LDA predicts that a (010)-oriented surface of monoclinic FeCo$_2$Pt (C2/m, #12) (3.9 Å thick film) has a theoretical energy band gap of 0.00 eV.

MEAM (force field) gives tetragonal FeNi$_2$ (I4/mmm, #139) a G$_{VRH}$ of 70.00 GPa, an aggregate Young's modulus Y (VRH) of 185.7 GPa, a C$_{11}$ of 347.1 GPa, a C$_{12}$ of 78.79 GPa, a C$_{13}$ of 109.3 GPa and a C$_{33}$ of 311.4 GPa.

PBEsol predicts that an ultrathin sheet of Si$_2$Ge$_2$H (H → F in the outermost H layer) has a mean nearest-neighbor separation of 2.097 Å, a distance between the outermost atomic planes of 13.81 Å and a nearest-neighbour separation between a substitutional atom and the host film of 1.619 Å.

PBEsol gives H on the N site (site 3 of 3) in monoclinic ordered Hf$_{0.8}$Zr$_{0.2}$N (C2/m, #12) (substitution level 1/15) a N(E) within ~0.4 eV of E$_F$ of 0.303 states/eV per atom.

LDA gives a (001)-oriented surface of monoclinic TiGeSi (C2/c, #15) (10.7 Å thick film) a N(E) within ~0.2 eV of E$_F$ of 0.633 states/eV per atom.

PBEsol gives a sheet of NbSe2 (P63/mmc) (2 layers) a N(E) within ~0.2 eV of E$_F$ of 0.847 states/eV per atom.

PBE gives the neutral O interstitial in monoclinic Fe$_3$Ni$_2$ (C2/m, #12) (30-atom supercell) a N(E) within ~0.4 eV of E$_F$ of 0.936 states/eV per atom, a spin polarization around the Fermi energy of -33.37 %, a net spin magnetic moment per cell of 53.19 Bohr magnetons and a highest spin moment of any atom of 2.668 Bohr magnetons.

MACE-MPA-0 (machine-learned potential) gives Hg2MgZn3Se6 (P1) a bulk modulus of 48 GPa.

PBE gives rhombohedral ordered In$_{0.8}$Ga$_{0.2}$P (R3m, #160) a lattice parameter along the a axis of 4.152 Å, a unit-cell parameter c of 50.92 Å, a volumetric mass density of 4.481 g/cm3, a mean nearest-neighbor separation of 2.518 Å and a smallest interatomic separation of 2.385 Å.

MACE-MPA-0 (machine-learned potential) gives a (100)-oriented surface of monoclinic ordered Sc$_{0.6}$Al$_{0.4}$N (C2/m, #12) (17.6 Å thick film) a surface energy of 2.43 J/m².

HSE06@PBE predicts that a (001)-oriented surface of red zinc diphosphide (4.6 Å thick film) has an electron affinity of 3.23 eV.

AM05+U gives Cl on the O site (4-fold site) in tetragonal SrPbTi$_2$O$_6$ (P4mm, #99) (16.7% Cl-doped) a net spin magnetic moment per cell of 1 Bohr magnetons and a highest spin moment of any atom of 0.889 Bohr magnetons.

HSEsol predicts that a sheet of Ga2TeSe has a theoretical width of the largest electronic gap close to E$_F$ of 2.002 eV and a theoretical ε(lowest unoccupied) − ε(highest occupied) of 2.002 eV.

PBE+D3(BJ) predicts that monoclinic ordered Zr$_{0.5}$Ti$_{0.5}$Te$_2$ (P2/m, #10) (remark: doubtful) has a N(E) within ~0.2 eV of E$_F$ of 0.347 states/eV per atom.

PBEsol gives a (100)-oriented surface of B19 TiPt (Pmma, #51) (6.9 Å thick film) a WF of 4.21 eV.

PBE+D3 predicts that the (11-20) surface of Al2PSb (R3m) (8.3 Å film) has an electron affinity of 4.12 eV.

PBE predicts that an ultrathin sheet of Sn$_3$H has a N(E) within ~0.2 eV of E$_F$ of 0.029 states/eV per atom.

WC gives orthorhombic LiAg$_2$Br$_3$ (Cmmm, #65) a formation enthalpy of -0.85 eV per atom.

PBEsol predicts that a (101)-oriented surface of tetragonal Cu$_2$Al$_3$ (I4/mmm, #139) (10.9 Å thick film) has a N(E) within ~0.2 eV of E$_F$ of 0.404 states/eV per atom.

HSE06 predicts that a sheet of TiZr2S6 has a valence band maximum below the vacuum level of 6.65 eV.

When the (110) surface of GaP (F-43m) is measured, the surface energy is 0.94 J/m² ((110) face, fracture energy, fracture experiments). PBE predicts that a (110)-oriented surface of zinc-blende gallium(III) phosphide (F$\bar{4}$3m, #216) (13.5 Å thick film) (remark: doubtful: it includes the strain energy of another functional's geometry) has a surface energy of 0.75 J/m².

MACE-MPA-0 (machine-learned potential) predicts that the (10-10) surface of wurtzite AlN (P63mc) (16.3 Å film) has a surface energy of 2.01 J/m².

SevenNet-0 (machine-learned potential) predicts that tetragonal LaBiAl$_2$O$_6$ (I$\bar{4}$2m, #121) has a maximum zone-centre phonon frequency ω$_{max}$ of the modelled cell of 720.7 1/cm.

PBE predicts that a (100)-oriented surface of tetragonal TiNbO$_4$ (I$\bar{4}$m2, #119) (7.9 Å thick film) has a mean nearest-neighbor separation of 1.887 Å, a film thickness t from the outermost nuclear positions of 6.249 Å and a smallest interatomic separation of 1.810 Å.